Task: estimate the the study of adsorption in HSE06+D4 (starting from r2SCAN's structures) result for the (11-1) triclinic Dy5Mo(BO3)6 surface (P-1).
Answer: adsorption energy of H2O by HSE06+D4 -1.37 eV

Q: What does r2SCAN+U give for Magnéli phase V6O11?
A: The bulk modulus is 198 GPa.

Q: What does r²SCAN give for tetragonal Zr3Os2Hg2 (P4/mmm)?
A: The density is 12.83 g/cm³, the energy above competing phases is 33 meV/atom, the cohesive energy is 5.26 eV/atom and the states at Fermi level is 0.52 per eV per atom.

Q: What does r2SCAN+rVV10 give for the (210) cubic PtTlSb surface (F-43m) (remark: perhaps lowered by a distortion)?
A: The surface energy is 0.56 J/m2.